Calculated properties

With r2SCAN+rVV10, we obtain for a gain peak (mostly the B-H stretch of BH3 bonded to Si; the lower in wavenumber of 2 such) in the infrared difference spectrum (after less before, reacting groups only, field normal to the surface, 20 cm-1 line width) of the step B2H6(g) → BH3* + BH3(g) (at two neighbouring top atoms (bare Si and bare Si)) on otherwise H-saturated Si(111) surface (1.2 nm² supercell) (remark: not checked against measurements; the product may have lower forms) a per-cell gain in infrared absorption intensity, given as that of one equally tall line of 11 km/mol.